Computed values

compound & system & theory & remark & result \\
\hline
the gas-phase ligand exchange WOCl4 + SiH(CH3)3 → WH(O)Cl3 + SiCl(CH3)3 & - & ωB97M-V//ωB97X-D3(BJ) & not checked against measurements & activation enthalpy at 298 K relative to the separated reactants on the singlet surface 45.6 kJ mol⁻¹ \\
gas-phase reaction SiHCl$_{3}$ + HCOOH → SiCl$_{3}$OCHO + H$_{2}$ & - & PBE0-D3(BJ)//ωB97X-D3(BJ) & the same calculation in ωB97M-V missed its lab check on activation energies & activation enthalpy at 298 K relative to the separated reactants on the singlet surface 85.3 kJ mol⁻¹ \\
gas-phase reaction WF6 + SiH(OSiH3)3 → WHF5 + SiF(OSiH3)3 & second reactant: a molecular model of a hydride; surface modeled: silica & PW6B95-D3(BJ)//ωB97X-D3(BJ) & not checked against measurements & activation enthalpy at 298 K relative to the separated reactants on the singlet surface 85.0 kJ mol⁻¹ \\
the gas-phase reaction SeCl2 + NH3 → SeCl(NH2) + HCl & - & PBE0-D3(BJ) & not checked against measurements; the saddle lies below the separated products; the barrier from the reactants' complex may be much higher & apparent enthalpy barrier of the single step at 298 K, relative to infinitely separated reactants -0.6 kJ mol⁻¹; entropy change from separated reactants to the transition state of one step (298 K, 1 bar) -149 J/(mol K) \\
gas-phase reaction WO(NMe2)4 → W(O)H(NMe2)3 + MeN=CH2 & - & PBE0-D3(BJ) & not checked against measurements & ΔH‡ (298 K), one step 169.0 kJ mol⁻¹; S$_{TS}$ − S$_{reactants}$ at 298 K and 1 bar, single step -23 J/(mol K) \\
gas-phase reaction NbO(OtBu)3 → NbO(OH)(OtBu)2 + Me2C=CH2 & - & PBE0-D3(BJ) & not checked against measurements & ΔH‡ (298 K), one step 213.8 kJ mol⁻¹; S$_{TS}$ − S$_{reactants}$ at 298 K and 1 bar, single step 27 J/(mol K) \\
gas-phase reaction MoH2Cp2 → MoCp2 + H2 & - & ωB97M(2)//ωB97M-V & the same calculation in ωB97M-V missed its lab check on main-group barriers; a bond opens before this saddle, over an unknown barrier; the products need a change of spin & enthalpy of activation at 298 K for a single step 170.3 kJ mol⁻¹ \\
gas-phase reaction Al(CH3CH(CH2)CH3)2F → Al(CH3CH(CH2)CH3)(CH3)F + CH3CHCH2 & - & r2SCAN+rVV10//PBE0-D3(BJ) & the same calculation in ωB97M-V missed its lab check on main-group barriers & enthalpy of activation at 298 K for a single step 125.2 kJ mol⁻¹ \\